## γ-Si3N4, ε_[110] = -1.6%, uniaxial
PBEsol results
remark: doubtful
hole effective mass (harmonic mean over directions): 0.750 mₑ

## PbCrF4 (C2/m, no. 12)
LAK results
hole effective mass (harmonic mean over directions): 4.232 mₑ
largest on-site spin moment: 3.702 μ_B

## AlN (Fm-3m, no. 225), ε_[110] = -3%, uniaxial
WC results
hole effective mass (harmonic mean over directions): 0.591 mₑ

## Bi2Ge2S7 (C2/m)
r²SCAN results
remark: doubtful: two programs disagree under PBEsol
hole effective mass (harmonic mean over directions): 0.568 mₑ

## LaInMgTeSe2 (Pm)
PBEsol results
hole effective mass (harmonic mean over directions): 0.649 mₑ

## Cd2Pb3S3Se2 (Imm2, no. 44)
LDA results
hole effective mass (harmonic mean over directions): 1.629 mₑ

## ScIn2YN4 (Pmm2, no. 25)
SOGGA results
hole effective mass (harmonic mean over directions): 1.314 mₑ
polycrystalline shear modulus in the Voigt-Reuss-Hill approximation: 36.86 GPa
modulus of elasticity (Hill average): 101.2 GPa
Hill-averaged Poisson ratio: 0.373
longitudinal wave velocity of the polycrystalline aggregate: 5.708 km/s

## HfPtSnS6 (Cm, no. 8)
TM results
hole effective mass (harmonic mean over directions): 1.206 mₑ

## Ge2Bi2S5, nanosheet, using the Ge2Bi2Se5 cell parameters
r²SCAN results
hole effective mass (harmonic mean over directions): 0.944 mₑ

## Ba2PbMoO6 (C2/m, no. 12)
TASK results
remark: doubtful
hole effective mass (harmonic mean over directions): 0.408 mₑ

## C16H22Br6F2As2Sn (P-1, no. 2)
rev-vdW-DF2 results
remark: doubtful: the cell isn't fully relaxed
hole effective mass (harmonic mean over directions): 3.135 mₑ

## BaZnO2 (P3_121, no. 152), (10-10)-plane biaxial strain: -1.6%
mBJ results
hole effective mass (harmonic mean over directions): 3.008 mₑ

## C6H12N3OP (R3m, no. 160), at 8 GPa
PBEsol+D3(BJ) results
hole effective mass (harmonic mean over directions): 1.796 mₑ

## GeIBr2 (C2/m, no. 12), at 2 GPa
rev-vdW-DF2 results
remark: doubtful
hole effective mass (harmonic mean over directions): 1.371 mₑ

## LaTiNO2 (I2_12_12_1, no. 24), +3% (001) biaxial strain, out-of-plane dimension fixed
r²SCAN results
remark: doubtful
hole effective mass (harmonic mean over directions): 1.004 mₑ

## ordered CdS0.25Se0.5Te0.25 (P-4m2, no. 115)
TASK results
hole effective mass (harmonic mean over directions): 0.368 mₑ

## chalcopyrite AgGaTe2, +1.5% (001) biaxial strain, out-of-plane dimension fixed
r²SCAN results
hole effective mass (harmonic mean over directions): 0.160 mₑ
ΔE vs. the undeformed cell: 3.983 meV/atom
average in-plane normal stress (+ tensile, − compressive): 1.393 GPa

## CsNa3S2 (P-4m2)
PBEsol results
hole effective mass (harmonic mean over directions): 1.543 mₑ

## AlNbF8 (Amm2, no. 38)
rev-vdW-DF2 results
remark: doubtful
hole effective mass (harmonic mean over directions): 9.053 mₑ

## α-PbO (P4/nmm, no. 129)
optB86b-vdW results
hole effective mass (harmonic mean over directions): 2.874 mₑ

## delta-Gd6UO12
PBEsol+U+D3(BJ)-ATM results
remark: doubtful
hole effective mass (harmonic mean over directions): 1.967 mₑ

## Y2Ge2O7 (C2/c)
mBJ results
hole effective mass (harmonic mean over directions): 3.140 mₑ

## XeC2O4F2 (C2/m, no. 12), at 1 GPa
v2-sregTM results
remark: doubtful
hole effective mass (harmonic mean over directions): 4.014 mₑ

## Ga4B3As7 (R3, no. 146)
MS0 results
hole effective mass (harmonic mean over directions): 0.209 mₑ